Computed values

crystal & space group & case & functional & formation energy [eV/atom] & lab value \\
\hline
AlCu$_2$FeSe$_4$ & I$\bar{4}$2m & - & r2SCAN & -0.54 & - \\
AgP$_3$Ru$_2$ & Pm & - & r2SCAN+rVV10 & -0.51 & - \\
N$_6$SnW$_2$Zr & P4/mmm & - & r2SCAN+rVV10 & -0.48 & - \\
Fe$_6$TaZr$_2$ & P$\bar{3}$m1 & - & PBEsol & -0.25 & - \\
CoMn$_2$ & I4/mmm & - & r2SCAN & -0.23 & - \\
MgP$_5$PtSc$_3$ & R3m & - & r2SCAN+rVV10 & -1.21 & - \\
AlAu & Cmcm & - & r2SCAN & -0.36 & AlAu (β): formation enthalpy -77.4 kJ/mol \\
Ca$_3$NbO$_5$ & P2$_1$/c & NM calculation & r2SCAN & -3.10 & - \\